First-principles data

r²SCAN+rVV10 gives rhombohedral HgSn8 in No. 166 a G of 9 GPa and a Young modulus of 25 GPa. r2SCAN predicts that tetragonal AlMn6Si in No. 123 has a G of 88 GPa and a Young modulus of 213 GPa. r2SCAN predicts that monoclinic Be3CrMo2N6 in No. 8 has a G of 186 GPa and a Young modulus of 460 GPa. r2SCAN gives tetragonal ReSiW2 in No. 131 a G of 137 GPa and a Young modulus of 359 GPa. r²SCAN+U gives rhombohedral FeMo2Na3O9 in No. 160 a G of 30 GPa and a Young modulus of 77 GPa. r²SCAN+U gives tetragonal Li2O5V3 in No. 84 a G of 102 GPa and a Young modulus of 254 GPa. r2SCAN gives monoclinic AsPt2Si in No. 11 a G of 48 GPa and a Young modulus of 129 GPa. r2SCAN predicts that orthorhombic NiSiZr in No. 62 has a G of 108 GPa and a Young modulus of 267 GPa. r2SCAN gives hexagonal C3FeHf4 in No. 194 a G of 118 GPa and a Young modulus of 288 GPa. r2SCAN gives cubic Fe4TaV in No. 216 a G of 92 GPa and a Young modulus of 230 GPa. r2SCAN predicts that cubic thallium(I) metavanadate (TlVO3) in No. 221 has a G of 90 GPa and a Young modulus of 235 GPa. r2SCAN gives orthorhombic Mn3Ru in No. 71 a G of 57 GPa and a Young modulus of 150 GPa.